Calculated properties

crystal & symmetry & measured & theory & calculated E$_{g}$ [eV] \\
\hline
K3Zn(NO3)Cl4 & Pnma & - & r²SCAN+rVV10 & 3.97 \\
Fe$_{3}$ZnH & Pm$\bar{3}$m, cubic & - & DFT-r2SCAN & 0.00 \\
chalcopyrite copper indium telluride & - & band gap 0.95 eV (chalcopyrite, 298 K) & HSEsol & 1.05 \\
Bi$_{4}$PtBr$_{4}$ & C2/m, monoclinic & - & DFT-HSE06 & 0.00 \\
SbSe$_{7}$I & P$\bar{1}$, triclinic & - & DFT-HSE06 & 1.37 \\
NiPd$_{2}$Zn & I4/mmm, tetragonal & - & DFT-r2SCAN & 0.00 \\
lead metatantalate (PbTa$_{2}$O$_{6}$) & P$\bar{3}$1m, trigonal & - & DFT-HSE06 & 3.93 \\
BaRu$_{2}$O$_{6}$ & Fm$\bar{3}$m, cubic & - & DFT-r2SCAN & 0.28 \\